Ge2CO6 [C222], at 2.5 GPa by AM05 → conduction-band effective mass 0.49 m₀
TaNbO$_5$ [No. 11], at 16 GPa by GGA-PBE → conduction-band effective mass 0.54 m₀
monoclinic GaAlO3 [C2/m], -3% biaxial strain in the (001) plane by vdW-DF2 → conduction-band effective mass 0.34 m₀
Pb$_3$Si$_3$N$_8$ [No. 174] by LAK → conduction-band effective mass 0.26 m₀
In$_2$AlN$_3$ [No. 71], on the lattice of Sc2AlN3 by r2SCAN meta-GGA → conduction-band effective mass 0.20 m₀
SnGeSi$_2$O$_8$ [No. 35] by DFT-LDA → conduction-band effective mass 0.28 m₀
LiScSe2 [Imma] by GGA-PBEsol → conduction-band effective mass 0.39 m₀
InAl$_2$Sb$_3$ [No. 156] by GGA-PBE → conduction-band effective mass 0.05 m₀
MgPbZn$_2$Te$_4$ [No. 115] by r2SCAN meta-GGA → conduction-band effective mass 0.26 m₀
LaBiAl$_2$O$_6$ [No. 132] by GGA-PBE → conduction-band effective mass 0.47 m₀
orthorhombic magnesium silicon nitride, +0.8% biaxial strain in the (001) plane by GGA-PBE → conduction-band effective mass 0.34 m₀
KLaSn2O6 [P4/mmm] by DFT-LDA → conduction-band effective mass 0.23 m₀
CdPbTe$_2$ [No. 115] by DFT-LDA → conduction-band effective mass 0.23 m₀
Sc$_5$In$_2$N$_7$ [No. 12], -2.25% biaxial strain in the (001) plane by r2SCAN meta-GGA → conduction-band effective mass 0.41 m₀
silicon carbide [No. 187], -1% uniaxial strain along [1-100] by r²SCAN+rVV10 → conduction-band effective mass 0.42 m₀; vs measured: unstrained SiC (phase not stated): electron mass = 0.6 m_e
iodine pentoxide [No. 14], +1.5% biaxial strain in the (010) plane by GGA-PBEsol → conduction-band effective mass 0.79 m₀
ScGaO3 [R32], at 16 GPa by PBEsol+D3(BJ) → conduction-band effective mass 0.54 m₀
Ba3ZrTi2O9 [Amm2] by PBE+U → conduction-band effective mass 0.76 m₀
YSc$_2$InN$_4$ [No. 25], -1% biaxial strain in the (001) plane by rSCAN → conduction-band effective mass 0.31 m₀
indium monosulfide, two-dimensional crystal, +1.2% uniaxial strain along a shortest lattice vector by GGA-PBEsol → conduction-band effective mass 0.23 m₀
ordered In$_{0.75}$Ga$_{0.25}$S, two-dimensional crystal by GGA-PBEsol → conduction-band effective mass 0.24 m₀
zinc sulfide [No. 186], -2% biaxial strain in the (0001) plane by GGA-PBEsol → conduction-band effective mass 0.17 m₀; vs measured: unstrained ZnS (phase not stated): electron mass = 0.27 m_e (300 K, zincblende and wurtzite not distinguished)
ScYAlN3 [I4mm] by GGA-PBE → conduction-band effective mass 0.22 m₀
ordered In$_{1.5}$Al$_{0.5}$O$_3$ [No. 146], +0.5% biaxial strain in the (11-20) plane by GGA-PBEsol → conduction-band effective mass 0.20 m₀
Ba$_2$SbI [No. 156] by GGA-PBEsol → conduction-band effective mass 0.71 m₀
Bi$_2$Sb$_4$Te$_9$, two-dimensional crystal, -2% biaxial strain in its plane by GGA-PBE → conduction-band effective mass 0.10 m₀
NaCu$_7$O$_4$ [No. 12], +3% shear strain between [010] and [001] by GGA-PBE → conduction-band effective mass 1.45 m₀
ordered Sc$_{0.5}$In$_{0.5}$N [No. 12] by r2SCAN meta-GGA (remark: doubtful) → conduction-band effective mass 0.45 m₀
potassium tetrachloropalladate(II) [No. 123] by optB88-vdW (remark: doubtful) → conduction-band effective mass 1.25 m₀
In$_2$GaAlO$_6$ [No. 146], -3% biaxial strain in the (0001) plane by GGA-PBEsol → conduction-band effective mass 0.25 m₀
Cs2SiCl2F4 [I4/mmm] by r2SCAN meta-GGA → conduction-band effective mass 0.51 m₀
HfSnS$_4$ [No. 164], +1.6% uniaxial strain along [11-20] by r2SCAN meta-GGA → conduction-band effective mass 0.48 m₀